Calculated properties

With LAK on r2SCAN geometries, we obtain for an O atom (bonded to 3 Ga; 2.83 Å from the defect) at an O vacancy holding one H (charge -1; as H on metal; the missing O was bonded to 3 Ga; nearest metals Ga at 1.3 Å, Ga at 1.6 Å, Ga at 2.6 Å, Ga at 3.5 Å and Ga at 3.5 Å) in amorphous Ga2O3 (remark: such values missed their lab check; a learned potential made the glass; metals trap two of the electrons, and in HSE06 such forms are almost never as stable as charge +1) a ¹⁷O quadrupolar coupling constant C_Q of 5.06 MHz.